compound & space group & case & theory & remark & surface energy per unit area [J/m²] \\
\hline
Al3Co4Ti & R-3m, no. 166 & (01-18) surface & DFT-r2SCAN & - & 2.32 \\
ZrAg2F7 & C2/c, no. 15 & (010) surface & r2SCAN+rVV10 & may be polar & 0.56 \\